Simulation summary

Task: estimate the RPBE ΔSCF on r²SCAN+rVV10 geometries result for a surface W atom (bonded to H and 10 W, and to Si of the adsorbate; level with the adsorbate-free surface's top heavy atom; one of 3 alike) beside intact adsorbed SiH3(NiPr2) on bare W(110) (coverage 0.88 per nm²) (remark: its lab check passed, but had no case like this; partly dissociated, with a bond stretched by over 18%; at best metastable, as a reacted form is lower).
Answer: W 4f7/2 binding energy (referenced to the Fermi level, calibrated to one measured line) 31.09 eV and ΔE_B(W 4f7/2) relative to the substrate line -0.30 eV